DFT results

r2SCAN+rVV10 run on a free-standing (110) film of 8 cation layers cut from zinc blende (F-43m) AlN, indexed on a 4.4 × 4.4 × 4.4 Å cell, bare (remark: not checked against measurements) finished: avg. bond length of surface N (CN = 3) = 1.81 Å, average Bader charge on surface N atoms bonded to 3 cations = -2.34 e
r2SCAN+rVV10 run on free-standing (100) film of 8 cation layers cut from body-centred tetragonal (P42/mnm) GaN, indices in the a, b, c = 5.5, 5.5, 3.2 Å setting, adsorbate-free (remark: not checked against measurements) finished: avg. bond length of surface N (CN = 3) = 1.85 Å, average Bader charge on surface N atoms bonded to 3 cations = -1.56 e, avg. bond length of surface N (CN = 4) = 1.95 Å, average Bader charge on surface N atoms bonded to 4 cations = -1.61 e